Computed values

r²SCAN predicts that Al4InS7 [Pmn21] has a phonon cut-off frequency ν_max of 545 cm-1, a frequency of the highest longitudinal optical (LO) mode at the Γ point of 543 cm-1, a mean phonon frequency of 262 cm-1, a TD derived from the average phonon frequency of 502 K, a largest phonon band gap of 31 cm-1 and a zero-point energy of 48.7 meV/atom.

r2SCAN+rVV10 gives C2H2N8O3Pb [C2/c] a phonon cut-off frequency ν_max of 3542 cm-1, a frequency of the highest longitudinal optical (LO) mode at the Γ point of 3542 cm-1, a mean phonon frequency of 781 cm-1, a TD derived from the average phonon frequency of 1499 K, a largest phonon band gap of 1826 cm-1 and a zero-point energy of 145.3 meV/atom.

r²SCAN gives CsYSe2O6 [Pa-3] a phonon cut-off frequency ν_max of 869 cm-1, a mean phonon frequency of 313 cm-1, a TD derived from the average phonon frequency of 601 K, a largest phonon band gap of 251 cm-1, a zero-point energy of 58.3 meV/atom and a cV(298 K) of 0.417 J g⁻¹ K⁻¹.

r2SCAN+rVV10 gives VO(PO4) [P4/n] a phonon cut-off frequency ν_max of 1221 cm-1, a frequency of the highest longitudinal optical (LO) mode at the Γ point of 1221 cm-1, a mean phonon frequency of 510 cm-1, a TD derived from the average phonon frequency of 978 K, a largest phonon band gap of 288 cm-1 and a zero-point energy of 94.8 meV/atom.

r²SCAN gives CoFe7 [P4/mmm] a phonon cut-off frequency ν_max of 317 cm-1, a mean phonon frequency of 225 cm-1, a TD derived from the average phonon frequency of 432 K, a largest phonon band gap of 0 cm-1, a zero-point energy of 41.8 meV/atom and a cV(298 K) of 0.400 J g⁻¹ K⁻¹.

r2SCAN+rVV10 gives Zn2Ba3P4 [C2/m] (remark: may be too low, without LO-TO splitting) a phonon cut-off frequency ν_max of 420 cm-1.

r²SCAN gives Mg2BaSi2O7 [C2/c] a phonon cut-off frequency ν_max of 1059 cm-1, a frequency of the highest longitudinal optical (LO) mode at the Γ point of 1059 cm-1, a mean phonon frequency of 448 cm-1, a TD derived from the average phonon frequency of 859 K, a largest phonon band gap of 136 cm-1 and a zero-point energy of 83.3 meV/atom.

r2SCAN+U predicts that gadolinium orthoferrite (FeGdO3) has a phonon cut-off frequency ν_max of 650 cm-1, a mean phonon frequency of 321 cm-1, a TD derived from the average phonon frequency of 615 K, a largest phonon band gap of 48 cm-1, a zero-point energy of 59.6 meV/atom and a cV(298 K) of 0.383 J g⁻¹ K⁻¹.

r2SCAN+U gives Mn2PO4F [C2/c] a phonon cut-off frequency ν_max of 1129 cm-1, a frequency of the highest longitudinal optical (LO) mode at the Γ point of 1126 cm-1, a mean phonon frequency of 410 cm-1, a TD derived from the average phonon frequency of 786 K, a largest phonon band gap of 336 cm-1 and a zero-point energy of 76.2 meV/atom.

r²SCAN predicts that Na5AlP2O8F2 [P-3] has a phonon cut-off frequency ν_max of 1168 cm-1, a frequency of the highest longitudinal optical (LO) mode at the Γ point of 1168 cm-1, a mean phonon frequency of 409 cm-1, a TD derived from the average phonon frequency of 784 K, a largest phonon band gap of 304 cm-1 and a zero-point energy of 76.0 meV/atom.

r²SCAN predicts that Sr4Al6O12Te [I-43m] has a phonon cut-off frequency ν_max of 964 cm-1, a mean phonon frequency of 399 cm-1, a TD derived from the average phonon frequency of 765 K, a largest phonon band gap of 118 cm-1, a zero-point energy of 74.2 meV/atom and a cV(298 K) of 0.498 J g⁻¹ K⁻¹.

r²SCAN gives Li2CdSiS4 [Pmn21] a phonon cut-off frequency ν_max of 565 cm-1, a frequency of the highest longitudinal optical (LO) mode at the Γ point of 565 cm-1, a mean phonon frequency of 269 cm-1, a TD derived from the average phonon frequency of 516 K, a largest phonon band gap of 64 cm-1 and a zero-point energy of 50.0 meV/atom.

r2SCAN+U gives FeNa3O3 [P21/c] a phonon cut-off frequency ν_max of 709 cm-1, a mean phonon frequency of 288 cm-1, a TD derived from the average phonon frequency of 552 K, a largest phonon band gap of 165 cm-1, a zero-point energy of 53.5 meV/atom and a cV(298 K) of 0.843 J g⁻¹ K⁻¹.

r²SCAN predicts that CaFe2O4-type Sc2SrO4 has a phonon cut-off frequency ν_max of 668 cm-1, a frequency of the highest longitudinal optical (LO) mode at the Γ point of 668 cm-1, a mean phonon frequency of 333 cm-1, a TD derived from the average phonon frequency of 639 K, a largest phonon band gap of 0 cm-1 and a zero-point energy of 61.9 meV/atom.

In experiments on ZnS (phase not stated), the Debye temperature is 315 K (calorimetric, limit T to 0 K). In experiments on ZnS (sphalerite, F-43m), the zone-centre LO phonon is 350 cm⁻¹ (298 K, natural grains in sulfide ore, Raman). r²SCAN predicts that 15R-ZnS has a phonon cut-off frequency ν_max of 343 cm-1, a frequency of the highest longitudinal optical (LO) mode at the Γ point of 343 cm-1, a mean phonon frequency of 214 cm-1, a TD derived from the average phonon frequency of 410 K, a largest phonon band gap of 66 cm-1 and a zero-point energy of 39.8 meV/atom.

r²SCAN gives Cu2HgSnSe2S2 [Fmm2] (remark: may be too low, without LO-TO splitting) a phonon cut-off frequency ν_max of 322 cm-1.

r2SCAN+U predicts that stibivanite (VSb2O5) [C2/c] has a phonon cut-off frequency ν_max of 1034 cm-1, a frequency of the highest longitudinal optical (LO) mode at the Γ point of 1020 cm-1, a mean phonon frequency of 353 cm-1, a TD derived from the average phonon frequency of 676 K, a largest phonon band gap of 257 cm-1 and a zero-point energy of 65.6 meV/atom.

r2SCAN+U predicts that CoCO3 [Pnma] has a phonon cut-off frequency ν_max of 1573 cm-1, a frequency of the highest longitudinal optical (LO) mode at the Γ point of 1573 cm-1, a mean phonon frequency of 564 cm-1, a TD derived from the average phonon frequency of 1081 K, a largest phonon band gap of 263 cm-1 and a zero-point energy of 104.8 meV/atom.

r²SCAN gives ZnCu2SiTeS3 [Cm] a phonon cut-off frequency ν_max of 501 cm-1, a frequency of the highest longitudinal optical (LO) mode at the Γ point of 501 cm-1, a mean phonon frequency of 209 cm-1, a TD derived from the average phonon frequency of 401 K, a largest phonon band gap of 85 cm-1 and a zero-point energy of 38.9 meV/atom.

r²SCAN gives FeB-type CuLa a phonon cut-off frequency ν_max of 159 cm-1, a mean phonon frequency of 97 cm-1, a TD derived from the average phonon frequency of 187 K, a largest phonon band gap of 0 cm-1, a zero-point energy of 18.1 meV/atom and a cV(298 K) of 0.241 J g⁻¹ K⁻¹.

r²SCAN gives CsAs3O8 [C2/c] a phonon cut-off frequency ν_max of 895 cm-1, a frequency of the highest longitudinal optical (LO) mode at the Γ point of 895 cm-1, a mean phonon frequency of 416 cm-1, a TD derived from the average phonon frequency of 798 K, a largest phonon band gap of 29 cm-1 and a zero-point energy of 77.4 meV/atom.

r²SCAN predicts that SrGeWO6 [P312] has a phonon cut-off frequency ν_max of 809 cm-1, a mean phonon frequency of 376 cm-1, a TD derived from the average phonon frequency of 721 K, a largest phonon band gap of 65 cm-1, a zero-point energy of 69.9 meV/atom and a cV(298 K) of 0.378 J g⁻¹ K⁻¹.

r2SCAN+rVV10 predicts that In2Sn3F8 [C2/c] has a phonon cut-off frequency ν_max of 479 cm-1 and a frequency of the highest longitudinal optical (LO) mode at the Γ point of 479 cm-1.

r2SCAN+rVV10 gives AgC2N2H4S [P-1] a phonon cut-off frequency ν_max of 3481 cm-1, a frequency of the highest longitudinal optical (LO) mode at the Γ point of 3481 cm-1, a mean phonon frequency of 1000 cm-1, a TD derived from the average phonon frequency of 1919 K, a largest phonon band gap of 836 cm-1 and a zero-point energy of 186.0 meV/atom.

r²SCAN gives Zn2Na2O3 [P43212] a phonon cut-off frequency ν_max of 663 cm-1, a frequency of the highest longitudinal optical (LO) mode at the Γ point of 663 cm-1, a mean phonon frequency of 275 cm-1, a TD derived from the average phonon frequency of 527 K, a largest phonon band gap of 0 cm-1 and a zero-point energy of 51.1 meV/atom.

r2SCAN+U gives MoScMg2O6 [P1] a phonon cut-off frequency ν_max of 817 cm-1, a frequency of the highest longitudinal optical (LO) mode at the Γ point of 817 cm-1, a mean phonon frequency of 380 cm-1, a TD derived from the average phonon frequency of 729 K, a largest phonon band gap of 54 cm-1 and a zero-point energy of 70.7 meV/atom.

r²SCAN predicts that BaLa2IrO8 [P2/m] has a phonon cut-off frequency ν_max of 906 cm-1, a mean phonon frequency of 310 cm-1, a TD derived from the average phonon frequency of 595 K, a largest phonon band gap of 189 cm-1, a zero-point energy of 57.6 meV/atom and a cV(298 K) of 0.329 J g⁻¹ K⁻¹.

r²SCAN predicts that SnO(SO4) [C2/c] has a phonon cut-off frequency ν_max of 1234 cm-1, a frequency of the highest longitudinal optical (LO) mode at the Γ point of 1234 cm-1, a mean phonon frequency of 488 cm-1, a TD derived from the average phonon frequency of 937 K, a largest phonon band gap of 130 cm-1 and a zero-point energy of 90.8 meV/atom.

r2SCAN+U gives PdNi3O6 [R3] (remark: may be too low, without LO-TO splitting) a phonon cut-off frequency ν_max of 632 cm-1.

Experimentally, MnS (Fm-3m) has a Debye temperature of 299 K (diffraction, divalent-ion scattering factors, X-ray Debye-Waller factors). r²SCAN gives alpha-MnS [Fm-3m] a phonon cut-off frequency ν_max of 320 cm-1, a frequency of the highest longitudinal optical (LO) mode at the Γ point of 320 cm-1, a mean phonon frequency of 174 cm-1, a TD derived from the average phonon frequency of 335 K, a largest phonon band gap of 0 cm-1 and a zero-point energy of 32.4 meV/atom.

r²SCAN predicts that TaAlSrO5 [C2/c] has a phonon cut-off frequency ν_max of 942 cm-1, a mean phonon frequency of 386 cm-1, a TD derived from the average phonon frequency of 740 K, a largest phonon band gap of 43 cm-1, a zero-point energy of 71.7 meV/atom and a cV(298 K) of 0.391 J g⁻¹ K⁻¹.

r²SCAN predicts that Co3Fe5 [Im-3m] has a phonon cut-off frequency ν_max of 325 cm-1, a mean phonon frequency of 237 cm-1, a TD derived from the average phonon frequency of 454 K, a largest phonon band gap of 0 cm-1, a zero-point energy of 44.0 meV/atom and a cV(298 K) of 0.391 J g⁻¹ K⁻¹.